Computed values

At the DFT-LDA level, a (001) slab of TiPd₄ intermetallic in I4/m (film 5.8 angstroms in thickness) shows a WF of 4.64 eV.
At the GGA-PBEsol level, neptunium dodecaboride in Fm3̄m shows a spin polarization near the Fermi level of 48.32 % and a highest spin magnetic moment among all atomic sites of 2.675 Bohr magnetons.
At the HSE level, Nb₅Pd₄As₄ (niobium palladium arsenide) in I4/m shows a DOS near EF (about ±0.4 eV) of 0.340 states/eV per atom.
At the HISS level, a (112̄0) slab of TaW₂MoP₄ (tantalum tungsten molybdenum phosphide) in P6̄m2 (film 4.8 angstroms in thickness) shows a WF of 4.69 eV.
According to rMS-RPBEl, a (111)-oriented film of Mn₃Sb (manganese antimonide) (approx. thickness 9 Å, Rh instead of the outermost Mn) has a magnetic moment per atom of 0.97 μB per atom.
At the r²SCAN level, CrRu5 in Amm2 shows a theoretical Eg of 0.00 eV.
According to r2SCAN+D3(BJ)-ATM, a neutral scandium vacancy (next to 2 O, 1 P and 3 S) in Sc₆P₂S₃O in P1̄ (36-atom host supercell, chemical potentials taken from the elemental phases) has an E_form of 1.26 eV.
According to GGA-PBEsol, Ca2IrRhAl in Imm2 has an elastic Debye temperature θD of 301.1 K.
At the rev-vdW-DF2 level, tungsten-site platinum in tungsten diarsenide in C2/m (doped with 5% platinum) shows a DOS near EF (about ±0.4 eV) of 0.410 states/eV per atom.
According to r²SCAN, SnHgS2 in P-1 has a lattice constant a of 3.836 angstrom, a lattice parameter b of 5.342 angstrom, a unit-cell edge length c of 9.780 angstrom, a ρ_calc of 6.580 g cm⁻³, a mean nearest-neighbour (NN) spacing of 2.551 angstrom and a shortest interatomic distance d_min of 2.439 angstrom.
According to PBEsol+D3(BJ), a neutral hydrogen vacancy (site 3 of 5) in C₆NH₆Br₃ in P2₁/m (32-atom host supercell, chemical potentials taken from the elemental phases) (remark: doubtful: it includes the strain energy of another functional's geometry) has an E_form of 2.95 eV.
According to r2SCAN+SOC, silver-site cadmium in Ru₆CoAg intermetallic in P4/mmm (substitution level 1/4) has a DOS near EF (about ±0.4 eV) of 1.248 states/eV per atom.